gas-phase dissociative electron attachment e⁻ + La(NMe2)2(OH) → La(NMe2)2⁻ + OH | PBE0-D3(BJ)//ωB97X-D3(BJ) (remark: not checked against measurements) | thermodynamic threshold (T = 0 K) 4.47 eV
F-adsorbed HfN(100) (θ = 29.4 F/nm², initially adsorbate-free surface), removal of one surface atom as HfF4(g), 0.81 nm^2 surface supercell | rev-vdW-DF2//r2SCAN+rVV10 (remark: not checked against measurements; a rebuilt layer, which a real surface needn't reach; an upper bound; the slab may be too thin) | E$_{removal}$ (easiest site found, any ligands from the surface) 2.36 eV
gas-phase loss of THF from YCl$_{3}$(thf), thf: tetrahydrofuran | ωB97M-V//ωB97X-D3(BJ) (remark: not checked against measurements) | bond dissociation energy (BDE) at 0 K 1.60 eV
amorphous In-Ga-Zn-O (In:Ga:Zn = 1:3:2), Zn atom (bonded to 4 O; to 5 O without the defect; 2.30 Å from the defect) at an O vacancy (charge +2; the missing O was bonded to 1 In, 1 Ga and 2 Zn; nearest metals Ga at 1.9 Å, Zn at 2.3 Å, Zn at 2.3 Å, In at 2.8 Å and Zn at 3.4 Å) | r²SCAN (remark: not checked against measurements; a learned potential made the glass; without the cell's charged background, about 0.2 eV higher per unit of positive charge; with the core hole its sign may differ) | Zn 1s binding energy shift in the initial-state approximation, relative to the Zn mean in the pristine film 0.55 eV | change in the atom's initial-state Zn 1s binding energy on introducing the defect 0.64 eV
a single Ir adatom on bare Si(100), with buckled dimers (p(2×2)), including any reaction with the surface | HSE06+D3(BJ)//r2SCAN+rVV10 (remark: the same calculation in r2SCAN+rVV10 missed its lab check; it reacts with the surface, and a lower structure may well be missing) | atomic binding energy to the surface, referenced to the atom in vacuum (positive if bound) 6.87 eV
reaction Ir(C2H4)2(Cp)* → Ir(cyclo[CCHCHCHCH])(C2H4)2* + H* on Ir(111) precovered with 5.6 NH per nm², cell cross-section 1.61 nm^2 | optB88-vdW//rev-vdW-DF2 (remark: the same calculation in rev-vdW-DF2 missed its lab check on clean surfaces' barriers; counts from the reactant's rearranged layer; the search may have missed a lower arrangement of the layer) | apparent activation energy relative to the gas-phase reactant -0.32 eV
low-density amorphous InGaZnO$_{4}$ (4.75 g/cm³), Ga atom (neighbours O at 1.82, 1.87, 2.04 and 2.12 Å; H at 1.69 Å; nearest metal Zn at 2.72 Å; 1.67 Å from the defect) at an O vacancy holding one H (charge +1; as H on metal; the missing O was bonded to 2 In and 1 Ga; nearest metals Ga at 1.7 Å, In at 2.2 Å, In at 2.3 Å, Ga at 3.0 Å and Zn at 3.1 Å) | r2SCAN ΔSCF (remark: not checked against measurements; a learned potential made the glass; without the cell's charged background, about 0.2 eV higher per unit of positive charge) | Ga 2p BE shift vs. mean Ga BE of the defect-free film -0.10 eV
amorphous In-Zn mixed oxide with a molar In-to-Zn ratio of 1:1, O atom (neighbours Zn at 1.95 Å (which has 4 O), Zn at 1.96 Å (4 O), In at 2.10 Å (3 O), In at 2.51 Å (5 O); 2.86 Å from the defect) at an O vacancy (charge 0; the missing O was bonded to 1 In and 2 Zn; nearest metals In at 1.2 Å, Zn at 1.8 Å, Zn at 1.8 Å, In at 3.4 Å and Zn at 3.5 Å), 1 eV broadening, energies calibrated against the measured ZnO peak | LAK with a full core hole on r2SCAN geometries (remark: such values missed their lab check; a learned potential made the glass) | O K-edge absorption onset at a cross section of 0.25 Mb 531.50 eV | O K-edge XAS intensity-weighted average energy (IWAE, 528–548 eV) 538.41 eV | 1st peak energy in O K-XANES (of 5 peaks) 532.7 eV | absorption peak position E$_{peak}$ at the O K edge (peak 2 of 5) 534.4 eV | O K-edge XAS peak energy E$_{peak}$ (3rd of 5) 536.9 eV | O K-edge XAS peak position (4th of 5 peaks) 543.6 eV